Calculated properties

## ZnB2C8N8 (zinc tetracyanidoborate) (#164), sheet, 1 layer
r2SCAN+D3(BJ) results
IP: 10.09 eV

## Ge3O4, (010) film, about 12 Å thick
vdW-DF-C09 results
IP: 5.95 eV

## HgP2 (100) surface (#33), 4.9 Å film
HSE06 results
IP: 5.15 eV

## BGeNaO4 (100) surface (#82), 9.6 Å film
PBEsol results
IP: 6.36 eV

## AgC2Na (110) surface (#123), 15.8 Å film
PBEsol results
IP: 5.18 eV

## S3TeW2 (#12), sheet, 4 layers
rVV10 results
IP: 4.37 eV

## PdS4Sn (#10), sheet, 2 layers
rVV10 results
IP: 6.28 eV

## Hg4PbSe5 (100) surface (#44), 4.4 Å film
PBEsol results
IP: 5.61 eV

## Ga4NP3 (11-20) surface (#156), 9.2 Å film
r2SCAN results
IP: 5.51 eV

## CdMg2S4Zn (010) surface (#8), 9.9 Å film
PBEsol results
IP: 6.25 eV

## Ag2CaGeS4 (100) surface (#23), 6.8 Å film
BEEF-vdW results
IP: 6.05 eV

## La2O2Pd (100) surface (#139), 3.9 Å film
r2SCAN results
IP: 3.71 eV